According to DFT (r2SCAN), Hf₄Zr₈C₈S₅ [R3m] has a crystal density of 7.45 g/cm3, an energy relative to the most stable decomposition products of 65 meV per atom, a cohesive energy of 7.21 eV per atom and a D(EF) of 0.31 per eV per atom.
According to r2SCAN+rVV10, an Ag interstitial defect in Mg₁₄GeTe₁₆ [Cmm2] has a change in total magnetization of the cell upon insertion of one Ag atom of 0.75 μ_B.